Simulation summary

Crystal; Symmetry; Functional; Result
Na2Ta3B8; R-3m; r²SCAN, for its lowest face; "specific surface energy 0.49 J/m^2; work function 3.67 eV"
Cs2La2Ti3O10; I4/mmm; r²SCAN, for its lowest face; "specific surface energy 0.07 J/m^2; ionisation potential (IP) of the facet 2.84 eV"
Ba2YO3; P-3m1; r²SCAN+rVV10, for its lowest face; "specific surface energy 0.62 J/m^2; work function 2.79 eV"
spinel LiTi2O4; -; r²SCAN, for its lowest face; "specific surface energy 1.12 J/m^2; work function 2.58 eV"
La5Si4; P41212; r²SCAN, for its lowest face; "specific surface energy 0.91 J/m^2; work function 2.72 eV"
ScTaC2; R-3m; r²SCAN, for its lowest face; "specific surface energy 1.62 J/m^2; work function 4.19 eV"
Sc3HfC2; P-3m1; r²SCAN, for its lowest face; "specific surface energy 0.87 J/m^2; work function 3.71 eV"
CsPt4Ga3; P4/mmm; r²SCAN+rVV10, for its lowest face; "specific surface energy 0.49 J/m^2; work function 1.51 eV"
CsRh28Te4; P4/mmm; r²SCAN, for its lowest face; "specific surface energy 0.18 J/m^2; work function 1.21 eV"
Rh2InP2; I4/mmm; r²SCAN+rVV10, for its lowest face; "specific surface energy 0.33 J/m^2; work function 4.02 eV"
RbSnGeSiP3; C2/m; r²SCAN+rVV10, for its lowest face; "specific surface energy 0.24 J/m^2; ionisation potential (IP) of the facet 4.08 eV"
Ir11Pt2CdSn12Bi2; P-3m1; r²SCAN, for its lowest face; "specific surface energy 0.36 J/m^2; work function 4.24 eV"
Rb2Zr21O6N18; P-62m; r²SCAN, for its lowest face; "specific surface energy 0.14 J/m^2; work function 2.31 eV"
Y7InN7; P4/mmm; r²SCAN, for its lowest face; "specific surface energy 0.37 J/m^2; work function 3.44 eV"
LiCa2YSeS3; Pnma; r²SCAN, for its lowest face; "specific surface energy 0.48 J/m^2; ionisation potential (IP) of the facet 5.21 eV"
KLaTe2; R-3m; r²SCAN+rVV10, for its lowest face; "specific surface energy 0.39 J/m^2; ionisation potential (IP) of the facet 4.86 eV"
Ti4AuB7; P-3m1; r²SCAN, for its lowest face; "specific surface energy 0.92 J/m^2; work function 4.00 eV"
TaV4W17PbAs; I4mm; r²SCAN, for its lowest face; "specific surface energy 0.13 J/m^2; work function 4.55 eV"
Gd17Bi7O36; P3m1; r²SCAN, for its lowest face; specific surface energy 0.65 J/m^2
Li7SrCo10Al12; Amm2; r²SCAN, for its lowest face; "specific surface energy 0.32 J/m^2; work function 2.96 eV"
BaMn4FeGe2Sb; P4/nmm; r²SCAN, for its lowest face; "specific surface energy 0.62 J/m^2; work function 1.37 eV"
Nb2AuC; R-3m; r²SCAN, for its lowest face; "specific surface energy 1.06 J/m^2; work function 4.27 eV"
Sc3CO2; C2/m; r²SCAN, for its lowest face; "specific surface energy 1.27 J/m^2; work function 1.75 eV"
Re4TcC3; P-6m2; r²SCAN, for its lowest face; "specific surface energy 3.66 J/m^2; work function 5.93 eV"
KLa4Ti12Bi18; Cmmm; r²SCAN+rVV10, for its lowest face; "specific surface energy 0.24 J/m^2; work function 2.89 eV"
NaMo3Si6N12; P-62m; r²SCAN+rVV10, for its lowest face; "specific surface energy 0.16 J/m^2; work function 3.27 eV"
AlN; P4_2/mnm; r²SCAN, for its lowest face; "specific surface energy 1.73 J/m^2; ionisation potential (IP) of the facet 5.79 eV"
NaHg2AlTe4; I-42m; r²SCAN+rVV10, for its lowest face; "specific surface energy 0.20 J/m^2; ionisation potential (IP) of the facet 5.66 eV"
Hf10Ta2Be4HgSi8Te4; C2/m; r²SCAN+rVV10, for its lowest face; "specific surface energy 0.18 J/m^2; work function 3.86 eV"
CsTb7Ni4Cu12Si14Sb2; P4/mmm; r²SCAN, for its lowest face; specific surface energy 0.27 J/m^2
NaHf2Al7Si; P4/nmm; r²SCAN, for its lowest face; "specific surface energy 0.27 J/m^2; work function 2.16 eV"